Within DFT-HSE06, KPb2AsF2 (P-6m2) (at 2 GPa) is found to have a computed band gap of 0.7 eV.